## Ge1 Mo1 Si1 (space group P4/nmm)
PBEsol+DMFT results
largest lasting moment of a d shell in the paramagnet: 0.052 μB
largest instantaneous moment of a d shell: 1.700 μB
mass enhancement of the quasiparticles: 1.075

## Ta3WMo2 (space group P4/mmm)
SOGGA results
density of states within about 0.2 eV of the Fermi level: 0.724 states/eV per atom

## Sc4B7C (space group Pmm2), middle pair
HSE06 results
remark: doubtful: it includes the strain energy of another functional's geometry
interaction energy of the pair (negative for attraction): 0.115 eV

## Co2 Hf2 In5 Zr2 (space group P2/m), neutral antisite cobalt on the indium sublattice (next to 1 Co, 4 Hf, 5 In and 2 Zr), 33 atoms per supercell
PBEsol results
density of states within about 0.4 eV of the Fermi level: 0.618 states/eV per atom
net spin moment of the cell: 0.000 μB
largest spin moment on one atom: 0.000 μB

## As7 Gd2 Ni12 (space group P$\bar{6}$), substitutional lutetium impurity at the gadolinium site (15-fold site), 1 of 4 replaced
r2SCAN results
density of states within about 0.4 eV of the Fermi level: 0.560 states/eV per atom
spin polarisation near the Fermi level: -3.57 %
net spin moment of the cell: 21.64 μB
largest spin moment on one atom: 7.109 μB

## As1 Ba1 P2 (space group P$\bar{1}$)
rVV10 results
calculated band gap: 0.47 eV

## Ge1 Ru2 Sn1 (space group P4/mmm), neutral germanium monovacancy, 32 atoms per supercell
r2SCAN results
density of states within about 0.4 eV of the Fermi level: 0.338 states/eV per atom

## C3 Ti2 V1 (space group I4/mmm), (100) slab, slab thickness = 9.0 Å
r2SCAN results
density of states within about 0.2 eV of the Fermi level: 0.402 states/eV per atom